Simulation summary

Crystal, System, Theory, Remark, Result
gas-phase reaction HfF₄ + PH₃ → Hf(PH₂)F₃ + HF, -, transition-state theory with Eckart tunneling on PW6B95-D3(BJ)//ωB97X-D3(BJ), the same calculation in ωB97M-V missed its lab check on rates, common logarithm of the high-pressure limiting rate coefficient in cm³ molecule⁻¹ s⁻¹ at 100 °C -32.7; common logarithm of the high-pressure limiting rate coefficient in cm³ molecule⁻¹ s⁻¹ at 200 °C -28.5; common logarithm of the high-pressure limiting rate coefficient in cm³ molecule⁻¹ s⁻¹ at 300 °C -25.7; common logarithm of the high-pressure limiting rate coefficient in cm³ molecule⁻¹ s⁻¹ at 400 °C -23.7
gas-phase ligand exchange between Mo(C₂H₅)Cl₃ and Zn(C₂H₅)₂ to form Mo(C₂H₅)₂Cl₂ and Zn(C₂H₅)Cl, -, transition-state theory with Eckart tunneling on ωB97M-V//ωB97X-D3(BJ), "not checked against measurements; overstated, as the saddle lies below the reactants", common logarithm of the high-pressure limiting rate coefficient in cm³ molecule⁻¹ s⁻¹ at 100 °C -16.8; common logarithm of the high-pressure limiting rate coefficient in cm³ molecule⁻¹ s⁻¹ at 200 °C -16.8; common logarithm of the high-pressure limiting rate coefficient in cm³ molecule⁻¹ s⁻¹ at 300 °C -16.7; common logarithm of the high-pressure limiting rate coefficient in cm³ molecule⁻¹ s⁻¹ at 400 °C -16.7
gas-phase ligand exchange between WBr₅ and SiH₂I₂ to form WBr₄I and SiH₂BrI, -, transition-state theory with Eckart tunneling on PW6B95-D3(BJ)//ωB97X-D3(BJ), not checked against measurements; strong spin-orbit coupling is left out, common logarithm of the high-pressure limiting rate coefficient in cm³ molecule⁻¹ s⁻¹ at 100 °C -22.2; common logarithm of the high-pressure limiting rate coefficient in cm³ molecule⁻¹ s⁻¹ at 200 °C -21.0; common logarithm of the high-pressure limiting rate coefficient in cm³ molecule⁻¹ s⁻¹ at 300 °C -20.2; common logarithm of the high-pressure limiting rate coefficient in cm³ molecule⁻¹ s⁻¹ at 400 °C -19.6
gas-phase ligand exchange between Sn(CH₃)₄ and AlCl₃ to form Sn(CH₃)₃Cl and Al(CH₃)Cl₂, -, transition-state theory with Eckart tunneling on PBE0-D3(BJ)//ωB97X-D3(BJ), "not checked against measurements; overstated, as the saddle lies below the reactants", common logarithm of the high-pressure limiting rate coefficient in cm³ molecule⁻¹ s⁻¹ at 100 °C -14.9; common logarithm of the high-pressure limiting rate coefficient in cm³ molecule⁻¹ s⁻¹ at 200 °C -14.8; common logarithm of the high-pressure limiting rate coefficient in cm³ molecule⁻¹ s⁻¹ at 300 °C -14.8; common logarithm of the high-pressure limiting rate coefficient in cm³ molecule⁻¹ s⁻¹ at 400 °C -14.7
the gas-phase oxidative addition Ru(CH3)Cp(CO) + CH4 → RuH(CH3)2Cp(CO), -, transition-state theory with Eckart tunneling on PBE0-D3(BJ)//ωB97X-D3(BJ), the same calculation in ωB97M-V missed its lab check on rates; one step's saddle wasn't found in DFT; may be far slower at low pressure, common logarithm of the high-pressure limiting rate coefficient in cm³ molecule⁻¹ s⁻¹ at 100 °C -15.3; common logarithm of the high-pressure limiting rate coefficient in cm³ molecule⁻¹ s⁻¹ at 200 °C -15.0; common logarithm of the high-pressure limiting rate coefficient in cm³ molecule⁻¹ s⁻¹ at 300 °C -14.7; common logarithm of the high-pressure limiting rate coefficient in cm³ molecule⁻¹ s⁻¹ at 400 °C -14.5
gas-phase abstraction from Ta(CH₃)₃Cl₂ by CH₃ to form Ta(CH₂)(CH₃)₂Cl₂ and CH₄, -, transition-state theory with Eckart tunneling on PW6B95-D3(BJ)//ωB97X-D3(BJ), not checked against measurements, common logarithm of the high-pressure limiting rate coefficient in cm³ molecule⁻¹ s⁻¹ at 100 °C -15.8; common logarithm of the high-pressure limiting rate coefficient in cm³ molecule⁻¹ s⁻¹ at 200 °C -15.2; common logarithm of the high-pressure limiting rate coefficient in cm³ molecule⁻¹ s⁻¹ at 300 °C -14.7; common logarithm of the high-pressure limiting rate coefficient in cm³ molecule⁻¹ s⁻¹ at 400 °C -14.3
gas-phase ligand-exchange reaction Ta(CH₃)₃Cl₂ + SiH₃N(CH₃)₂ → Ta(N(CH₃)₂)(CH₃)₂Cl₂ + SiH₃CH₃, -, transition-state theory with Eckart tunneling on r2SCAN-D4//ωB97X-D3(BJ), not checked against measurements, common logarithm of the high-pressure limiting rate coefficient in cm³ molecule⁻¹ s⁻¹ at 100 °C -30.8; common logarithm of the high-pressure limiting rate coefficient in cm³ molecule⁻¹ s⁻¹ at 200 °C -28.0; common logarithm of the high-pressure limiting rate coefficient in cm³ molecule⁻¹ s⁻¹ at 300 °C -26.1; common logarithm of the high-pressure limiting rate coefficient in cm³ molecule⁻¹ s⁻¹ at 400 °C -24.7
gas-phase ligand exchange Cu(iPr-amd) + SiCl4 → CuCl + SiCl3N(C(CH3)(NCH(CH3)2))(CH(CH3)2), "iPr-amd: N,N'-diisopropylacetamidinate", transition-state theory with Eckart tunneling on ωB97M-V//ωB97X-D3(BJ), "not checked against measurements; overstated, as the saddle lies below the reactants; the pair may be trapped as a complex", common logarithm of the high-pressure limiting rate coefficient in cm³ molecule⁻¹ s⁻¹ at 100 °C -15.9; common logarithm of the high-pressure limiting rate coefficient in cm³ molecule⁻¹ s⁻¹ at 200 °C -16.0; common logarithm of the high-pressure limiting rate coefficient in cm³ molecule⁻¹ s⁻¹ at 300 °C -15.9; common logarithm of the high-pressure limiting rate coefficient in cm³ molecule⁻¹ s⁻¹ at 400 °C -15.9
gas-phase abstraction Al(CH3CH(CH3)O)(CH3)2 + CF3 → Al(CH3CH(CH3)O)(CH2)(CH3) + CHF3, -, transition-state theory with Eckart tunneling on ωB97M-V//ωB97X-D3(BJ), -, common logarithm of the high-pressure limiting rate coefficient in cm³ molecule⁻¹ s⁻¹ at 100 °C -18.8; common logarithm of the high-pressure limiting rate coefficient in cm³ molecule⁻¹ s⁻¹ at 200 °C -18.2; common logarithm of the high-pressure limiting rate coefficient in cm³ molecule⁻¹ s⁻¹ at 300 °C -17.7; common logarithm of the high-pressure limiting rate coefficient in cm³ molecule⁻¹ s⁻¹ at 400 °C -17.3
Pt(CH₃)₂(cod)(g) + AlI₃(g) → Pt(CH₃)(cod)I(g) + Al(CH₃)I₂(g), "cod: 1,5-cyclooctadiene", transition-state theory with Eckart tunneling on ωB97M-V//ωB97X-D3(BJ), "not checked against measurements; part of the path wasn't followed, so the barrier may be higher; overstated, as the saddle lies below the reactants", common logarithm of the high-pressure limiting rate coefficient in cm³ molecule⁻¹ s⁻¹ at 100 °C -9.8; common logarithm of the high-pressure limiting rate coefficient in cm³ molecule⁻¹ s⁻¹ at 200 °C -9.8; common logarithm of the high-pressure limiting rate coefficient in cm³ molecule⁻¹ s⁻¹ at 300 °C -10.4; common logarithm of the high-pressure limiting rate coefficient in cm³ molecule⁻¹ s⁻¹ at 400 °C -11.2
homogeneous gas-phase silylation step Ti(CH₃)Cl₃ + SiHCl₃ → Ti(SiCl₃)Cl₃ + CH₄, -, transition-state theory with Eckart tunneling on ωB97M-V//ωB97X-D3(BJ), not checked against measurements, common logarithm of the high-pressure limiting rate coefficient in cm³ molecule⁻¹ s⁻¹ at 100 °C -33.2; common logarithm of the high-pressure limiting rate coefficient in cm³ molecule⁻¹ s⁻¹ at 200 °C -29.5; common logarithm of the high-pressure limiting rate coefficient in cm³ molecule⁻¹ s⁻¹ at 300 °C -27.1; common logarithm of the high-pressure limiting rate coefficient in cm³ molecule⁻¹ s⁻¹ at 400 °C -25.3
gas-phase reaction SiCl(CH3)3 + SiH3OSiOSiH3 → Si(CH3)3(SiCl(OSiH3)2), "second reactant: a molecular model of a twofold Si, which is a silylene; surface modeled: silica", transition-state theory with Eckart tunneling on r2SCAN-D4//ωB97X-D3(BJ), not checked against measurements, common logarithm of the high-pressure limiting rate coefficient in cm³ molecule⁻¹ s⁻¹ at 300 °C -19.4